a free-standing (110) film of 2 cation layers cut from tetragonal (P42/nmc) ZrO2, indexed on a 3.6 × 3.6 × 5.2 Å cell, in-plane lattice relaxed, with areas as cut, bare; HSE06 on r2SCAN+rVV10 geometries (remark: not checked against measurements; the film left that phase as it relaxed, and what it became depends on the search; the k-mesh can miss a band edge); ionisation energy (mean of both faces) 9.36 eV; electron affinity (mean of both faces) 3.14 eV; calculated band gap (counting any surface states) 6.2 eV